At the TPSS level, Bi1 Ca2 O6 Sc1 [Fm-3m, #225] shows a mean atomic volume of 13.9 Å³ per atom.